DFT results

bare Ir(111), band of the antisymmetric C-H stretch of CH3 bonded to Ga (4 modes per cell) at the reacting site after the step GaMe3 → GaMe2* + Me*, 1.0 nm² cell by rev-vdW-DF2 (remark: the product may have lower forms) → mean length of the bonds involved in the stretch 1.101 Å
β-Si3N4(0001) with 6.0 NH2 and 6.0 NH per nm², band of the Si-N stretch of NH2 bonded to Si (mixed with the antisymmetric Si-N stretch of NH bonded to two Si; 3 modes per cell) at the reacting site after the step N-H* + N-Hf(NH2)3* → (N)2Hf(NH2)2* + NH3 (earlier: HfCl4 binds at N-H and loses Cl as HCl, then NH3 replaces the grafted group's Cl with NH2, releasing HCl (three times)), 1.5 nm² cell by PBEsol (remark: the product may have lower forms) → mean length of the bonds involved in the stretch 1.723 Å
bare Al(111), band of the C-H stretch of CH bonded to two C (4 modes per cell) at the reacting site after the step RuCp2 → Ru(C5H5)* + C5H5*, 1.1 nm² cell by rev-vdW-DF2 (remark: the product may have lower forms) → mean length of the bonds involved in the stretch 1.091 Å
(001)-oriented silicon (2×1 surface, bare apart from the active site), band of the Si-H stretch of SiH bonded to three Si (one mode per cell) at the reacting site before the step Br* + H* → HBr(g) (at the two atoms of one dimer (Si-Br and Si-H)), 2.4 nm² cell by PBEsol → mean length of the bonds involved in the stretch 1.504 Å
α-cristobalite SiO2(101) with 4.9 single silanols per nm², band of the O-C stretch of CH3 bonded to O (the higher in wavenumber of 2 such; one mode per cell) at the reacting site after the step O-Hf(OMe)3* → O-HfH(OMe)2* + H2C=O (earlier: Hf(OMe)4 monomer binds at O-H and loses OMe as MeOH), 1.6 nm² cell by PBEsol (remark: another conformer than in r2SCAN+rVV10; the product may have lower forms) → mean length of the bonds involved in the stretch 1.416 Å
hydroxylated m-ZrO2(001) surface at a bridging OH coverage of 7.5 nm⁻², band of the Zr-O stretch of O bonded to Mo and Zr (one mode per cell) at the reacting site after the step O-H* + MoO2Cl2 → O-MoO2Cl* + HCl, 1.1 nm² cell by PBEsol (remark: the product may have lower forms) → mean length of the bonds involved in the stretch 2.295 Å
AlN(10-10), with one NH2 on each top Al and one H on each top N, band of the antisymmetric N-H stretch of hydrogen-bonded NH2 bonded to Al (2 modes per cell) at the reacting site after the step N-H* + N-Hf(NH2)3* → (N)2Hf(NH2)2* + NH3 (earlier: HfCl4 binds at N-H and loses Cl as HCl, then NH3 replaces the grafted group's Cl with NH2, releasing HCl (three times)), 0.9 nm² cell by rev-vdW-DF2 (remark: the product may have lower forms) → mean length of the bonds involved in the stretch 1.022 Å
OH-terminated amorphous InGaZnO4 (6.9 OH nm⁻²), band of the Si-H stretch of SiH3 bonded to O (the highest in wavenumber of 3 such; one mode per cell) at the reacting site after the step O-H* + SiH3(NiPr2) → O-SiH3* + HNiPr2, 1.2 nm² cell by rev-vdW-DF2 (remark: one small patch, and a learned potential made the glass; the product may have lower forms) → mean length of the bonds involved in the stretch 1.491 Å
bare Mo(110), band of the symmetric Mo-C stretch of C bonded to three Mo, O and W (mixed with the skeletal bend at C bonded to three Mo, O and W; the higher in wavenumber of 2 such; one mode per cell) at the reacting site after the step W(CO)6 → W(CO)5* + CO*, 1.1 nm² cell by r2SCAN+rVV10 (remark: the product may have lower forms) → mean length of the bonds involved in the stretch 2.242 Å, Cartesian interatomic force constant along the bond 5.1 eV/Å², band composition (share of the assigned motion) 33 %
hydroxylated alpha-Al2O3 (0001) carrying 15.3 × 10¹⁴ bridging OH/cm², band of the symmetric Ru-C stretch of C bonded to O and Ru (mixed with the symmetric Ru-C stretch of C bonded to three C and Ru; skeletal bend at C bonded to three C and Ru; one mode per cell) at the reacting site after the step Ru(dmbd)(CO)3 → Ru(dmbd)(CO)2* + CO (dmbd = 2,3-dimethylbutadiene), 1.4 nm² cell by rev-vdW-DF2 (remark: the product may have lower forms) → mean length of the bonds involved in the stretch 1.884 Å
O/Ru(0001) at θ = 1/4 ML, hcp hollow sites, (2×2), band of the Ru-O stretch of O bonded to Mo and Ru (one mode per cell) at the reacting site after the step MoO2Cl2 → MoO2Cl* + Cl*, 1.0 nm² cell by PBEsol (remark: the product may have lower forms) → mean length of the bonds involved in the stretch 2.097 Å
bare Cu(111) surface, band of the C-H stretch of CH bonded to two C (one mode per cell) at the reacting site after the step RuCp2 → Ru(C5H5)* + C5H5*, 0.9 nm² cell by PBEsol (remark: the product may have lower forms) → mean length of the bonds involved in the stretch 1.100 Å
bare W(110) surface, band of the C-C stretch of CH bonded to two C and Ru (the lower in wavenumber of 2 such; one mode per cell) at the reacting site after the step RuCp2 → Ru(C5H5)* + C5H5*, 1.1 nm² cell by r2SCAN+rVV10 (remark: the product may have lower forms) → mean length of the bonds involved in the stretch 1.423 Å, Cartesian interatomic force constant along the bond 28.0 eV/Å²
hydroxylated m-HfO2(001) surface at a bridging OH coverage of 7.6 nm⁻², band of the Mo-O stretch of O bonded to Mo (one mode per cell) at the reacting site after the step O-H* + O-MoO2Cl* → (O)2MoO2* + HCl (earlier: MoO2Cl2 binds at O-H and loses Cl as HCl), 1.1 nm² cell by PBEsol (remark: the product may have lower forms) → mean length of the bonds involved in the stretch 1.685 Å
otherwise clean Si0.25Ge0.75(001)-2×1, band of the Si-H stretch of SiH bonded to two Ge and Si (one mode per cell) at the reacting site before the step H* + H* → H2(g) (at neighbouring atoms of two dimers in one row (Si-H and Si-H)), 2.5 nm² cell by PBEsol → mean length of the bonds involved in the stretch 1.506 Å
clean Si0.5Ge0.5(001)-2×1 slab, band of the Si-H stretch of SiH bonded to two Ge and Si (one mode per cell) at the reacting site after the step Si2H6(g) → Si2H5* + H* (at the two atoms of one dimer (bare Si and bare Si)), 2.5 nm² cell by PBEsol (remark: the product may have lower forms) → mean length of the bonds involved in the stretch 1.508 Å